Computed values

Within DFT-r2SCAN, the (0001) surface plane of B4N4Zn [#164] is found to have an E_surf of 0.06 J m⁻². Within DFT-r2SCAN, the (01-12) surface of KBO2 [R-3c] is found to have an E_surf of 0.32 J m⁻². Within DFT-r2SCAN, the (010) surface plane of MgSe2 [#58] is found to have an E_surf of 0.44 J m⁻². The (151) surface plane of PdPt4S5 [#66] was studied in DFT-r2SCAN, where its E_surf equals 0.88 J m⁻². Within r²SCAN+rVV10, the (110) surface of K2Cu3Se3 [Cmc21] is found to have an E_surf of 0.35 J m⁻². Within r²SCAN+rVV10, the (10-14) surface plane of O4STh3 [#166] is found to have an E_surf of 1.13 J m⁻². The (010) surface plane of Hf2NZr [#65] was studied in DFT-r2SCAN, where its E_surf equals 2.57 J m⁻². Within DFT-r2SCAN, the (11-2) surface of LiYGe2Se4 [Cm] is found to have an E_surf of 0.35 J m⁻². Within r²SCAN+rVV10, the (111) surface plane of Hg4Sn23 [#217] (remark: may be polar) is found to have an E_surf of 0.71 J m⁻². Within DFT-r2SCAN, the (001) surface plane of MoNb2Se [#129] is found to have an E_surf of 0.08 J m⁻². The (110) surface plane of Si3Tc4V [#140] was studied in DFT-r2SCAN, where its E_surf equals 2.18 J m⁻². The (20-1) surface plane of B3BeMn [#8] (treated as non-magnetic) was studied in DFT-r2SCAN, where its E_surf equals 2.70 J m⁻². The (110) surface plane of Ag3P6Si3Sn2 [#217] was studied in r²SCAN+rVV10 (remark: may be polar), where its E_surf equals 1.03 J m⁻². Within DFT-r2SCAN, the (110) surface of CsMgBr3 [Pm-3m] is found to have an E_surf of 0.24 J m⁻². The (0001) surface of Sb8Se3 [R-3m] was studied in r²SCAN+D4, where its E_surf equals 0.18 J m⁻². The (40-3) surface plane of ReZr8 [#12] was studied in DFT-r2SCAN, where its E_surf equals 1.72 J m⁻². Within DFT-r2SCAN, the (10-10) surface plane of B2N2Zr3 [#187] is found to have an E_surf of 2.49 J m⁻². The (010) surface plane of LiN12Sn5VZn5 [#7] was studied in DFT-r2SCAN (remark: may be polar), where its E_surf equals 1.51 J m⁻². The (110) surface plane of Hg3SSe2 [#5] was studied in r²SCAN+rVV10, where its E_surf equals 0.32 J m⁻². Within r²SCAN+rVV10, the (102) surface plane of GaRbSb4 [#62] (remark: perhaps lowered by a distortion) is found to have an E_surf of 0.57 J m⁻². The (210) surface plane of AuBe2Cu [#225] was studied in DFT-r2SCAN, where its E_surf equals 1.64 J m⁻². The (110) surface plane of GaTe [#140] was studied in r²SCAN+rVV10 (remark: may be polar), where its E_surf equals 0.51 J m⁻². Within DFT-r2SCAN, the (010) surface plane of O5SrTi2 [#63] is found to have an E_surf of 0.68 J m⁻². The (0001) surface plane of Mg4O12SnW2 [#148] was studied in DFT-r2SCAN, where its E_surf equals 0.83 J m⁻². Within DFT-r2SCAN, the (01-15) surface plane of Fe3ReV6 [#166] is found to have an E_surf of 2.84 J m⁻². Within DFT-r2SCAN, the (111) surface plane of Bi2MoO6 [#41] is found to have an E_surf of 0.58 J m⁻². The (001) surface plane of Cl2Fe2O5Sr3 [#139] was studied in r²SCAN+U, where its E_surf equals 0.12 J m⁻². Within r²SCAN+rVV10, the (10-1) surface of HgAl2Te4 [Pc] is found to have an E_surf of 0.45 J m⁻². Within DFT-r2SCAN, the (210) surface of VWC [P21212] is found to have an E_surf of 3.12 J m⁻². Within r²SCAN+D3, the (203) surface plane of S8SeTa3 [#11] is found to have an E_surf of 0.28 J m⁻². The (130) surface of ZnI2 [Ibam] was studied in r²SCAN+rVV10, where its E_surf equals 0.12 J m⁻². Within DFT-r2SCAN, the (100) surface plane of B4NiV4 [#12] (treated as non-magnetic) is found to have an E_surf of 4.06 J m⁻².